First-principles data

When a free pair of neutral aluminum and bromine atoms (lowest-energy state found, with respect to the isolated atoms) is calculated with scalar-relativistic r2SCAN (remark: not checked against measurements), the interaction energy (0.2 Å apart) is 8659.7 eV, the interaction energy (0.25 Å apart) is 5418.0 eV, the interaction energy (0.3 Å apart) is 3533.0 eV, the interaction energy (0.35 Å apart) is 2398.2 eV, the interaction energy (0.4 Å apart) is 1696.3 eV and the interaction energy (0.45 Å apart) is 1245.2 eV.

We ran scalar-relativistic ωB97M-V on a free pair of neutral strontium and platinum atoms (lowest-energy state found, with respect to the isolated atoms) (remark: not checked against measurements) and found that its interaction energy (0.8 Å apart) is 640.9 eV, its interaction energy (0.9 Å apart) is 388.7 eV and its interaction energy (1 Å apart) is 238.0 eV.

When an isolated pair of neutral Zr and Os atoms (lowest electronic state found, relative to the separate atoms) is calculated with scalar-relativistic CCSD(T) (remark: not checked against measurements; less sure, as one determinant describes the pair poorly), the interaction energy (0.8 Å apart) is 627.9 eV.

We ran scalar-relativistic LDA on a free pair of neutral rubidium and tin atoms (lowest-energy state found, with respect to the isolated atoms) (remark: not checked against measurements) and found that its interaction energy (1.3 Å apart) is 68.96 eV, its interaction energy (1.4 Å apart) is 47.70 eV, its interaction energy (1.5 Å apart) is 33.04 eV, its interaction energy (1.6 Å apart) is 22.90 eV, its interaction energy (1.8 Å apart) is 10.96 eV and its interaction energy (2 Å apart) is 5.118 eV.